Calculated properties

Crystal; Symmetry; Theory; Minimum principal converse piezoelectric coefficient d with the field along the polar axis [pC/N]; Maximum thickness-shear electromechanical coupling coefficient k² [%]; Maximum e31,f [C/m²]; (e31,f²/ε)_max [GPa]
wurtzite LaN; P63mc; r²SCAN; -29.3; 31.7; 2.12; 19.6